DFT results

K2EuSi4O10F [P2_1/m] / r²SCAN / Eu local moment 5.91 Bohr magnetons